Computed values

formula & symmetry & system & functional & remark & result \\
\hline
Mg2SiO4 (dimagnesium silicate) & Cmc21 & substitutional hydrogen impurity at the oxygen site (site 1 of 4), substituted fraction x = 1/24 & r2SCAN+D3(BJ) & - & net spin moment of the cell 1 μB; largest spin moment on one atom 0.086 μB \\
BaRuIn3 & Pm-3m & neutral In vacancy, 40-atom cell, from the pure elements & PET-OMAD-S (machine-learned potential) & - & formation energy 2.0 eV \\
Sr3In2As4 & C2/m & - & OFR2 & - & calculated smallest direct gap 0.532 eV \\
Rh & Fm-3m & Sc substituting for Rh, 1 in 27 & SOGGA11 & - & substitution energy -1.9 eV \\
Sc2RhZn(110) surface & Fm-3m & 11.5 Å thick layer & r2SCAN+rVV10 & - & work function 3.8 eV \\
Ru2Si & Pnma & Mn substituting for Si, 1 in 8 & revTPSS & - & density of states within about 0.4 eV of the Fermi level 0.757 states/eV per atom \\
SnSb2Te4 & R-3m & substitutional sodium impurity at the tin site, substituted fraction x = 1/4 & SevenNet-l3i5 (machine-learned potential) & doubtful: it includes the strain energy of another functional's geometry & substitution energy -0.9 eV \\
Y2Pd3CuGa4 & P-4m2 & neutral palladium monovacancy (4-fold site), 30-atom supercell, referenced to the pure elements & HSE06 & doubtful: it includes the strain energy of another functional's geometry & formation energy 1.5 eV \\
ScV3Ru4 & P4/mmm & substitutional manganese impurity at the vanadium site (site 2 of 3), substituted fraction x = 1/12 & PET-OMat-S (machine-learned potential) & - & substitution energy -0.1 eV \\
GeSiN2O(010) surface & Cc & 11.3 Å thick layer & LDA & - & calculated band gap 2.5 eV \\
Y2ZnAl & Fm-3m & (110) surface, 5.0 Å film & HISS & doubtful: it includes the strain energy of another functional's geometry & surface energy 1.2 J/m2 \\
Fe6Ni8AlGa & Cmmm & - & MACE-MPA-0 (machine-learned potential) & - & formation energy -0.2 eV/atom \\
Fe4Zn3 & - & (001) slab, t_film ≈ 10 Å, surface ∥ parent {100}_cubic & SCAN+rVV10 & - & calculated band gap 0.0 eV \\
CuAl2-type Ta2Ni & I4/mcm & substitutional gallium impurity at the nickel site, substituted fraction x = 1/8 & SevenNet-l3i5 (machine-learned potential) & - & substitution energy 0.5 eV \\
Al4CN2O & I-42m & neutral nitrogen antisite on the carbon site, 40-atom supercell, referenced to the pure elements & mBEEF & doubtful: it includes the strain energy of another functional's geometry & formation energy -1.2 eV \\
HfTi4N4 & I4/m & neutral native titanium interstitial, 36-atom supercell, referenced to the pure elements & HSE06 & doubtful: it includes the strain energy of another functional's geometry & formation energy 7.2 eV \\
Ti2NbAl9(001) surface & Immm & 11.5 Å thick layer & r²SCAN & - & density of states within about 0.2 eV of the Fermi level 0.523 states/eV per atom \\
Cs2MgCl4 & I4/mmm & (100) surface, 12.6 Å film & LDA & - & ionization potential 5.9 eV \\
LaY2Ni4Zn2(010) surface & C2/m & 4.1 Å thick layer & SevenNet-0 (machine-learned potential) & - & surface energy 1.0 J/m2 \\
TiCoNi4Al4(010) surface & Cm & 6.1 Å thick layer & HISS & doubtful: it includes the strain energy of another functional's geometry & surface energy 2.0 J/m2 \\
InPd4Sb3 & Imm2 & - & MACE-MPA-0 (machine-learned potential) & without LO-TO splitting & highest zone-center phonon 182 cm-1 \\
Ti2VC2(001) surface & C2/m & 11.0 Å thick layer & GGA-PBEsol & - & work function 3.1 eV \\
Ba2Au3SnSb4 & C222 & substitutional strontium impurity at the barium site, substituted fraction x = 1/6 & HSE06 & - & substitution energy 0.6 eV \\
wolframite indium orthoniobate(010) surface & - & 17.4 Å thick layer & HSE03 & - & calculated band gap 4.6 eV \\
CaMn2NP(100) surface & Cmcm & 7.1 Å thick layer & BEEF-vdW & doubtful & spin polarisation near the Fermi level 2.79 % \\
Mg2Cd4S5Te & Cm & - & PET-OMAD-S (machine-learned potential) & - & bulk modulus 54 GPa \\
Hf3TaSe8 & P-3m1 & neutral Ta-on-Hf antisite (site 1 of 2), 36-atom cell, from the pure elements & r2SCAN+D3(BJ) & - & formation energy 2.2 eV \\
ordered Ge0.25Si0.75(100) surface & Pmmn & hydrogen-terminated film, 9.7 Å thick & HSE06 & - & distance between the film's outermost nuclei other than H 7.771 Å; shortest distance between two atoms other than H 2.341 Å \\
Nb3Au2 & I4/mmm & Si substituting for Nb (next to 5 Au and 9 Nb), 3.7% Si & r²SCAN & - & lattice constant a 3.390 Å; lattice constant c 15.34 Å; mean distance from the doped site to its 14 nearest neighbours 3.020 Å; change in volume per atom -0.344 % \\
K2SrCd2O4(010) surface & C2/m & 3.7 Å thick layer & GGA-PBEsol & - & surface energy 0.5 J/m2 \\
Ga4As3Bi & C2 & substitutional zinc impurity at the gallium site (next to 2 As and 2 Bi), substituted fraction x = 1/24 & LDA & doubtful & net spin moment of the cell 0.210 μB; largest spin moment on one atom 0.044 μB \\
ordered In0.75Al0.25As0.5Sb0.5 & Amm2 & substitutional germanium impurity at the indium site (site 2 of 2), substituted fraction x = 1/12 & LDA & doubtful: it includes the strain energy of another functional's geometry & substitution energy 0.8 eV \\